First-principles data

formula & system & theory & remark & result \\
\hline
bare Ru(10$\bar{1}$0) slab & reaction Hf(NMe2)4 → Hf(NMe2)3* + NMe2* (Hf(NMe2)4 = tetrakis(dimethylamido)hafnium) at a full inhibitor layer of aniline (bound by aniline → C6H6N* + ½ H2; 3.3 per nm²), in-plane cell area 0.92 nm², pressure of the gas 10 Pa & transition-state theory on rev-vdW-DF2//r2SCAN+rVV10 & not checked against measurements; crowded by its periodic images; its electronic state is in doubt; r2SCAN+rVV10's magnetism here may be an artefact; the inhibitors move aside, over an unknown barrier; the product can fall back, so it assumes a further step that takes 1 s; with estimated vibrations & log10 of the site-normalized net reaction rate in s⁻¹ at 150 °C, with competing channels neglected -36.5; log10 of the site-normalized net reaction rate in s⁻¹ at 250 °C, with competing channels neglected -33.4; log10 of the site-normalized net reaction rate in s⁻¹ at 350 °C, with competing channels neglected -31.2 \\
clean TiN(100) & reaction [C4H9S]* + Mo(CO)6 → [C4H9S]Mo(CO)5* + CO at a full inhibitor layer of butanethiol (bound by BuSH → C4H9S* + ½ H2; 5.6 per nm²), less one molecule per cell,, in-plane cell area 1.78 nm², pressure of the gas 10 Pa & transition-state theory on optB88-vdW//r2SCAN+rVV10 & not checked against measurements; an unconfirmed saddle; the reference layer relaxed to a lower form; with estimated vibrations & log10 of the site-normalized net reaction rate in s⁻¹ at 150 °C, with competing channels neglected -27.5; log10 of the site-normalized net reaction rate in s⁻¹ at 250 °C, with competing channels neglected -22.6; log10 of the site-normalized net reaction rate in s⁻¹ at 350 °C, with competing channels neglected -19.3 \\
disordered RuO2 layer on Ru(0001), with 3.8 OH per nm² (a model of ruthenium's native oxide) & reaction CoCp2 → C10H9Co* + H* (by C-H scission, and then H2O leaves to the gas, taking the surface's OH with it; CoCp2 = bis(cyclopentadienyl)cobalt), 1.57 nm² cell, gas at 10 Pa & transition-state theory on rev-vdW-DF2//r2SCAN+rVV10 & this method missed its lab check on sticking probabilities; an upper limit; crowded by its periodic images; its electronic state is in doubt; one patch of a glass that a learned potential made; the adsorbed molecule is an ion & log10 of the site-normalized net reaction rate in s⁻¹ at 150 °C, with competing channels neglected -2.6; log10 of the site-normalized net reaction rate in s⁻¹ at 250 °C, with competing channels neglected 0.2; log10 of the site-normalized net reaction rate in s⁻¹ at 350 °C, with competing channels neglected 2.1; log10 of the site-normalized net reaction rate in s⁻¹ at 450 °C, with competing channels neglected 2.6 \\
amorphous HfO$_2$ with 6.7 OH per 100 Å² of surface & reaction O-H* + LaCp3 → O-La(C5H5)2* + CpH (LaCp3 = tris(cyclopentadienyl)lanthanum) at a full inhibitor layer of butanethiol (bound by BuSH + OH* → C4H9S* + H2O; 3.3 per nm²), in-plane cell area 1.19 nm², pressure of the gas 10 Pa & transition-state theory on ωB97M-V//r2SCAN+rVV10 & not checked against measurements; one patch of a glass that a learned potential made; the inhibitors move aside, over an unknown barrier; with estimated vibrations & log10 of the site-normalized net reaction rate in s⁻¹ at 150 °C, with competing channels neglected -12.7; log10 of the site-normalized net reaction rate in s⁻¹ at 250 °C, with competing channels neglected -8.6; log10 of the site-normalized net reaction rate in s⁻¹ at 350 °C, with competing channels neglected -7.5 \\
amorphous SiO2 with 4.1 OH per nm² & reaction [C2H3O2]* + RuCpEt(CO)2 → [C2H3O2]Ru(C5H5)Et(CO)* + CO (RuCpEt(CO)2 = dicarbonyl(cyclopentadienyl)(ethyl)ruthenium) at a full inhibitor layer of acetic acid (bound by AcOH + OH* → C2H3O2* + H2O; 3.4 per nm²), 1.45 nm² cell, gas at 10 Pa & transition-state theory on optB88-vdW//r2SCAN+rVV10 & not checked against measurements; an unconfirmed saddle; one patch of a glass that a learned potential made; the slab has a lower form; with estimated vibrations & log10 of the site-normalized net reaction rate in s⁻¹ at 150 °C, with competing channels neglected -18.7; log10 of the site-normalized net reaction rate in s⁻¹ at 250 °C, with competing channels neglected -15.4; log10 of the site-normalized net reaction rate in s⁻¹ at 350 °C, with competing channels neglected -13.1 \\
amorphous Si3N4 with 4.3 NH2 and 4.3 NH per nm² & reaction Ru(tmm)(CO)3 → Ru(tmm)(CO)2* + CO (Ru(tmm)(CO)3 = tricarbonyl(trimethylenemethane)ruthenium) at a full inhibitor layer of octylphosphonic acid (bound by OctPO3H2 + NH2* → PC8H18O3* + NH3; 4.3 per nm²), less one molecule per cell,, 1.16 nm² cell, gas at 10 Pa & transition-state theory on r2SCAN+rVV10 & not checked against measurements; a lower path may exist; a structure isn't fully relaxed; energies may be too low, as the slab itself rearranged; from a constrained structure, not a true saddle; its edge-sharing tetrahedra may be unusually reactive; one patch of a glass that a learned potential made; the final products' energy is unknown; the reference layer relaxed to a lower form; the slab has a lower form; with estimated vibrations & log10 of the site-normalized net reaction rate in s⁻¹ at 150 °C, with competing channels neglected -74.1; log10 of the site-normalized net reaction rate in s⁻¹ at 250 °C, with competing channels neglected -60.0; log10 of the site-normalized net reaction rate in s⁻¹ at 350 °C, with competing channels neglected -50.3 \\
bare W(110) & reaction SiH2(NEt2)2 → SiH2(NEt2)* + NEt2* (SiH2(NEt2)2 = bis(diethylamino)silane) at a full inhibitor layer of butanethiol (bound by BuSH → C4H9S* + ½ H2; 6.1 per nm²), less one molecule per cell,, 1.48 nm² cell, gas at 10 Pa & transition-state theory on r2SCAN+rVV10 & not checked against measurements; from a constrained structure, not a true saddle; the final products' energy is unknown; the inhibitors move aside, over an unknown barrier; the reference layer relaxed to a lower form; the top may be a constrained point on the way into the layer; with estimated vibrations & log10 of the site-normalized net reaction rate in s⁻¹ at 150 °C, with competing channels neglected -36.6; log10 of the site-normalized net reaction rate in s⁻¹ at 250 °C, with competing channels neglected -30.3; log10 of the site-normalized net reaction rate in s⁻¹ at 350 °C, with competing channels neglected -25.9 \\
bare C54-phase TiSi$_2$(001) & reaction Hf(NMe2)4 → Hf(NMe2)3* + NMe2* (Hf(NMe2)4 = tetrakis(dimethylamido)hafnium) at a full inhibitor layer of (dimethylamino)trimethylsilane (bound by SiMe3(NMe2) → SiC3H9* + C2H6N*; 1.3 per nm²), less one molecule per cell,, in-plane cell area 1.57 nm², pressure of the gas 10 Pa & transition-state theory on r2SCAN+rVV10 & not checked against measurements; the product can fall back, so it assumes a further step that takes 1 s; the slab has a lower form; with estimated vibrations & log10 of the site-normalized net reaction rate in s⁻¹ at 150 °C, with competing channels neglected -1.9; log10 of the site-normalized net reaction rate in s⁻¹ at 250 °C, with competing channels neglected -1.3; log10 of the site-normalized net reaction rate in s⁻¹ at 350 °C, with competing channels neglected -0.9 \\
Mo(110)-(2×1)-O (0.5 ML, threefold hollow sites) & reaction Hf(NMe2)4 → C8H23HfN4* + H* (by C-H scission, on the surface's metal atoms; Hf(NMe2)4 = tetrakis(dimethylamido)hafnium) at a full inhibitor layer of butanethiol (bound by BuSH → C4H9S* + ½ H2; 5.0 per nm²), in-plane cell area 1.82 nm², pressure of the gas 10 Pa & transition-state theory on optB88-vdW//r2SCAN+rVV10 & not checked against measurements; a higher saddle may lie on the way; a product has no bond to the surface, and might desorb; an unconfirmed saddle; its electronic state is in doubt; with estimated vibrations & log10 of the site-normalized net reaction rate in s⁻¹ at 150 °C, with competing channels neglected -41.4; log10 of the site-normalized net reaction rate in s⁻¹ at 250 °C, with competing channels neglected -34.9; log10 of the site-normalized net reaction rate in s⁻¹ at 350 °C, with competing channels neglected -30.5 \\
bare Cu(111) slab & reaction C4H7O2* → C4H7O* + O* at a full inhibitor layer of butanoic acid (bound by nPrCOOH → C4H7O2* + ½ H2; 6.1 per nm²), 1.48 nm² of surface per supercell & transition-state theory on r2SCAN+rVV10 & this method missed its lab check on layers' densities and losses; faster ways of decomposing weren't searched; the product can fall back, so it assumes a further step that takes 1 s; the products may lie far above their lowest places; with estimated vibrations & log10 of the site-normalized net reaction rate in s⁻¹ at 150 °C, with competing channels neglected -20.3; log10 of the site-normalized net reaction rate in s⁻¹ at 250 °C, with competing channels neglected -16.4; log10 of the site-normalized net reaction rate in s⁻¹ at 350 °C, with competing channels neglected -13.8; log10 of the site-normalized net reaction rate in s⁻¹ at 450 °C, with competing channels neglected -12.0 \\
hydroxyl-covered wurtzite ZnO(0001) (bridging OH coverage 5.6 nm⁻²) & reaction RuCp2 → Ru(C5H5)* + C5H5* (RuCp2 = bis(cyclopentadienyl)ruthenium), in-plane cell area 1.08 nm², pressure of the gas 10 Pa & transition-state theory on HSE06-D3(BJ)//r2SCAN+rVV10 & r2SCAN+rVV10 missed its lab check on sticking probabilities; crowded by its periodic images; from a constrained structure, not a true saddle; the polar slab has an unscreened field; the product can fall back, so it assumes a further step that takes 1 s; with estimated vibrations & log10 of the site-normalized net reaction rate in s⁻¹ at 150 °C, with competing channels neglected -19.5; log10 of the site-normalized net reaction rate in s⁻¹ at 250 °C, with competing channels neglected -18.4; log10 of the site-normalized net reaction rate in s⁻¹ at 350 °C, with competing channels neglected -17.6; log10 of the site-normalized net reaction rate in s⁻¹ at 450 °C, with competing channels neglected -17.1 \\
distorted cubic TaN(100), bare & reaction [C4H9O3P]H* + MoCl5 → [C4H9O3P]MoCl4* + HCl at a full inhibitor layer of butylphosphonic acid (bound by BuPO3H2 → PC4H10O3* + ½ H2; 5.2 per nm²), in-plane cell area 1.54 nm², pressure of the gas 10 Pa & transition-state theory on optB88-vdW//r2SCAN+rVV10 & not checked against measurements; each molecule is taken to wait as the bound ion; its electronic state is in doubt; the adsorbed precursor is ionized, so this holds only at about one per cell; the ideal slab's distortion is peculiar to this cell; with estimated vibrations & log10 of the site-normalized net reaction rate in s⁻¹ at 250 °C, with competing channels neglected -17.8; log10 of the site-normalized net reaction rate in s⁻¹ at 400 °C, with competing channels neglected -11.6; log10 of the site-normalized net reaction rate in s⁻¹ at 550 °C, with competing channels neglected -9.0 \\
amorphous Ta2O5 with 4.7 OH per nm², carrying the product of O-H* + Ru(cymene)(chd) → O-Ru(cymene)(chd·H)* & reaction Ru(cymene)(chd·H)* + H2 → RuH(cymene)* + chd·H2, 1.27 nm² cell, gas at 10 Pa & transition-state theory on optB88-vdW//r2SCAN+rVV10 & not checked against measurements; a higher saddle may lie on the way; a lower path may exist; one patch of a glass that a learned potential made; other bonds change too; the saddle may be that of another motion; the slab has a lower form & log10 of the site-normalized net reaction rate in s⁻¹ at 150 °C, with competing channels neglected -8.4; log10 of the site-normalized net reaction rate in s⁻¹ at 250 °C, with competing channels neglected -6.1; log10 of the site-normalized net reaction rate in s⁻¹ at 350 °C, with competing channels neglected -4.6; log10 of the site-normalized net reaction rate in s⁻¹ at 450 °C, with competing channels neglected -3.5 \\
OH-terminated wz-CoO(0001), 5.7 bridge-bonded OH per nm², a model for cobalt's native oxide & reaction EtOH → OEt* + H* (by O-H scission; EtOH = ethanol), in-plane cell area 1.40 nm², pressure of the gas 10 Pa & transition-state theory on rev-vdW-DF2//r2SCAN+rVV10 & this method missed its lab check on sticking probabilities; includes a rearrangement of the surface; no saddle was found; the product can fall back, so it assumes a further step that takes 1 s; this method nearly closes the oxide's gap & log10 of the site-normalized net reaction rate in s⁻¹ at 150 °C, with competing channels neglected 1.4; log10 of the site-normalized net reaction rate in s⁻¹ at 250 °C, with competing channels neglected -1.4; log10 of the site-normalized net reaction rate in s⁻¹ at 350 °C, with competing channels neglected -3.3; log10 of the site-normalized net reaction rate in s⁻¹ at 450 °C, with competing channels neglected -4.7 \\
bare CoSi2(111), ending in a Si-Co-Si trilayer & reaction C5H14NSi* → CH3* + C4H11NSi* at a full inhibitor layer of (dimethylamino)trimethylsilane (bound by SiMe3(NMe2) → SiC5H14N* + H*; 2.7 per nm²), 1.10 nm² cell & transition-state theory on r2SCAN+rVV10 & this method missed its lab check on layers' densities and losses; faster ways of decomposing weren't searched; the products may lie far above their lowest places; with estimated vibrations & log10 of the site-normalized net reaction rate in s⁻¹ at 150 °C, with competing channels neglected -16.5; log10 of the site-normalized net reaction rate in s⁻¹ at 250 °C, with competing channels neglected -10.9; log10 of the site-normalized net reaction rate in s⁻¹ at 350 °C, with competing channels neglected -7.1; log10 of the site-normalized net reaction rate in s⁻¹ at 450 °C, with competing channels neglected -4.3 \\
W native oxide, modeled as a-WO$_3$ with 4.1 OH/nm² & reaction C5H13O2Si* + H2 → C5H14O2Si + H* at a full inhibitor layer of trimethoxy(propyl)silane (bound by Si(nPr)(OMe)3 + H* → SiC5H13O2* + CH4O; 2.0 per nm²), in-plane cell area 1.46 nm², pressure of the gas 10 Pa & transition-state theory on HSE06-D3(BJ)//r2SCAN+rVV10 & r2SCAN+rVV10 missed its lab check on layers' densities and losses; one patch of a glass that a learned potential made; the saddle covers only part of the step; with estimated vibrations & log10 of the site-normalized net reaction rate in s⁻¹ at 150 °C, with competing channels neglected -26.4; log10 of the site-normalized net reaction rate in s⁻¹ at 250 °C, with competing channels neglected -20.9; log10 of the site-normalized net reaction rate in s⁻¹ at 350 °C, with competing channels neglected -17.1; log10 of the site-normalized net reaction rate in s⁻¹ at 450 °C, with competing channels neglected -14.4 \\
hydroxylated m-ZrO$_2$($\bar{1}$11), bridging OH coverage 4.5 nm⁻² & reaction O-H* + MoCl5 → O-MoCl4* + HCl at a full inhibitor layer of butanal (bound by butanal + H* → C4H9O*; 3.0 per nm²), less one molecule per cell,, in-plane cell area 1.33 nm², pressure of the gas 10 Pa & transition-state theory on optB88-vdW//r2SCAN+rVV10 & not checked against measurements; with estimated vibrations & log10 of the site-normalized net reaction rate in s⁻¹ at 250 °C, with competing channels neglected 4.1; log10 of the site-normalized net reaction rate in s⁻¹ at 400 °C, with competing channels neglected 4.1; log10 of the site-normalized net reaction rate in s⁻¹ at 550 °C, with competing channels neglected 4.0 \\
bare Co(0001) & reaction [C4H7O]* + Hf(NMe2)4 → NMe2* + [C4H7O]Hf(NMe2)3* (Hf(NMe2)4 = tetrakis(dimethylamido)hafnium) at a full inhibitor layer of butanal (bound by butanal → C4H7O* + ½ H2; 6.1 per nm²), 1.47 nm² cell, gas at 10 Pa & transition-state theory on rev-vdW-DF2//r2SCAN+rVV10 & not checked against measurements; from a constrained structure, not a true saddle; the final products' energy is unknown; with estimated vibrations & log10 of the site-normalized net reaction rate in s⁻¹ at 150 °C, with competing channels neglected -86.4; log10 of the site-normalized net reaction rate in s⁻¹ at 250 °C, with competing channels neglected -70.9; log10 of the site-normalized net reaction rate in s⁻¹ at 350 °C, with competing channels neglected -60.4 \\
AlN(0001) terminated by 75% Al-NH$_2$ and 25% Al-NH$_3$, following the surface step N-H(s) + MoOCl$_4$ → N-MoOCl$_3$(s) + HCl & reaction MoOCl3* + H2 → MoHOCl2* + HCl, in-plane cell area 1.00 nm², pressure of the gas 10 Pa & transition-state theory on optB88-vdW//r2SCAN+rVV10 & not checked against measurements; the polar slab has an unscreened field; the precursor's own reaction is doubtful & log10 of the site-normalized net reaction rate in s⁻¹ at 150 °C, with competing channels neglected -7.3; log10 of the site-normalized net reaction rate in s⁻¹ at 250 °C, with competing channels neglected -5.4; log10 of the site-normalized net reaction rate in s⁻¹ at 350 °C, with competing channels neglected -4.0; log10 of the site-normalized net reaction rate in s⁻¹ at 450 °C, with competing channels neglected -3.0 \\
amorphous InGaZnO4 with 6.9 OH per nm² & reaction O-H* + MoOCl4 → O-MoOCl3* + HCl, 1.16 nm² cell, gas at 10 Pa & transition-state theory on ωB97M-V//r2SCAN+rVV10 & r2SCAN+rVV10 missed its lab check on sticking probabilities; a higher saddle may lie on the way; an unconfirmed saddle; from a constrained structure, not a true saddle; includes a rearrangement of the surface; one patch of a glass that a learned potential made; other bonds change too; the adsorbed molecule has a nearly broken bond; the slab has a lower form; with estimated vibrations & log10 of the site-normalized net reaction rate in s⁻¹ at 150 °C, with competing channels neglected -7.8; log10 of the site-normalized net reaction rate in s⁻¹ at 250 °C, with competing channels neglected -3.7; log10 of the site-normalized net reaction rate in s⁻¹ at 350 °C, with competing channels neglected -0.9; log10 of the site-normalized net reaction rate in s⁻¹ at 450 °C, with competing channels neglected 1.1 \\